{"formula": "trigonal LaLuO6Y2", "sg": "P3m1", "xc": "HSE06 hybrid DFT", "theoretical electronic band gap [eV]": 5.55}
{"formula": "tetragonal Mg2ScY3", "sg": "P4/mmm", "xc": "r2SCAN meta-GGA", "remark": "without LO-TO splitting", "ω_max(Γ) [cm^-1]": 225}
{"formula": "MgCd2HgS4", "sg": "Amm2", "xc": "r²SCAN+D3(BJ)", "cell volume per atom [Å³ per atom]": 24.5}
{"formula": "monoclinic FI2KSn", "sg": "P21/m", "case": "+3% equibiaxial strain in (001), other strain components zero", "xc": "r²SCAN+D3(BJ)", "strain energy per atom [meV/atom]": 6.234, "avg. in-plane stress (+ = tension) [GPa]": 0.950}
{"formula": "In3SbSe2", "sg": "Immm", "case": "at 0.5 GPa", "xc": "GGA-PBEsol", "near-Fermi-level density of states (DOS, window half-width ≈ 0.2 eV) [states/eV per atom]": 0.298}
{"formula": "orthorhombic GeScSe3", "sg": "Cmc21", "case": "under biaxial strain of +0.5% in the (010) plane", "xc": "r²SCAN+rVV10", "largest Se–ligand distance in the first coordination shell [Å]": 3.044, "εzz (z normal to the (010) plane) [%]": -0.391}
{"formula": "hexagonal Li3Zn", "sg": "P-6m2", "xc": "optB88-vdW", "formation energy per atom [eV per atom]": -0.05}
{"formula": "chalcopyrite N2SiZn", "xc": "DFT-LDA", "elastic stiffness coefficient c13 [GPa]": 174.1, "elastic stiffness coefficient c33 [GPa]": 320.4, "elastic stiffness coefficient c44 [GPa]": 179.8, "Voigt-Reuss-Hill Poisson ratio ν_VRH": 0.259, "polycrystalline longitudinal elastic wave velocity vl [km/s]": 8.806, "polycrystalline shear wave velocity [km/s]": 5.022}
{"formula": "AgSiP", "sg": "R3m", "xc": "GGA-PBEsol", "theoretical electronic band gap [eV]": 0.64}
{"formula": "MgLa2HfO6", "sg": "R3", "xc": "r2SCAN meta-GGA", "remark": "doubtful", "orientationally averaged effective hole mass (harmonic average) [m0]": 1.102}
{"formula": "Na3LiCl2I2", "sg": "C2", "xc": "GGA-PBEsol", "formation energy per atom [eV per atom]": -1.56}
{"formula": "rhombohedral Al3NiPt2", "sg": "R3m", "case": "under biaxial strain of -0.5% in the (11-20) plane", "xc": "r2SCAN meta-GGA", "cell volume per atom [Å³ per atom]": 16.4}
{"formula": "BaAgI3", "sg": "C2/m", "xc": "r2SCAN meta-GGA", "total (electronic + ionic) dielectric constant": 8.2}
{"formula": "hexagonal InNi3Sn2", "sg": "P6/mmm", "case": "under biaxial strain of +3% in the (0001) plane", "xc": "GGA-PBEsol", "near-Fermi-level density of states (DOS, window half-width ≈ 0.2 eV) [states/eV per atom]": 0.370, "strain energy per atom [meV/atom]": 22.14, "avg. in-plane stress (+ = tension) [GPa]": 6.498}
{"formula": "orthorhombic Pb3S3SeSn", "sg": "Pmmm", "xc": "GGA-PBEsol", "compression modulus [GPa]": 59}
{"formula": "B2NP", "sg": "P-4m2", "case": "-3% biaxial strain in the (110) plane", "xc": "GW (G0W0@r²SCAN)", "theoretical electronic band gap [eV]": 2.02}
{"formula": "tetragonal AgGa2LiTe4", "sg": "I-4", "case": "+2.4% uniaxial strain parallel to [110]", "xc": "GGA-PBEsol", "softest optical mode frequency at q = 0 (negative if unstable) [cm^-1]": 35.38}
{"formula": "hexagonal AsRbZn", "sg": "P-6m2", "xc": "MACE-MPA-0 (machine-learned potential)", "cell volume per atom [Å³ per atom]": 29.9}
{"formula": "monoclinic AgTa5", "sg": "P2/m", "xc": "r2SCAN meta-GGA", "a-axis lattice constant [Å]": 3.402, "unit-cell edge length b [Å]": 4.645, "c [Å]": 6.982, "density [g/cm^3]": 15.72, "mean distance to the closest neighbouring atom [Å]": 2.819, "mean interatomic distance between silver and its 14 nearest neighbouring atoms [Å]": 3.042}
{"formula": "ω-Nb", "case": "+3% [1-100] uniaxial strain, lateral dimensions fixed", "xc": "HSEsol", "remark": "without LO-TO splitting", "ω_max(Γ) [cm^-1]": 195}
{"formula": "tetragonal Ag2CdGeSe4", "sg": "I-42m", "case": "with the lattice vectors of Ag2CdSnSe4", "xc": "DFT-LDA", "theoretical electronic band gap [eV]": 0.00}
{"formula": "monoclinic Ba2LaO6Zr", "sg": "C2/m", "case": "P = 12 GPa", "xc": "GGA-PBEsol", "softest optical mode frequency at q = 0 (negative if unstable) [cm^-1]": 61.93}
{"formula": "rhombohedral AuGa2La", "sg": "R-3m", "case": "under biaxial strain of +3% in the (0001) plane", "xc": "r2SCAN meta-GGA", "theoretical electronic band gap [eV]": 0.00}
{"formula": "hexagonal Hf2N2S", "sg": "P63/mmc", "xc": "GGA-PBEsol", "formation energy per atom [eV per atom]": -1.92}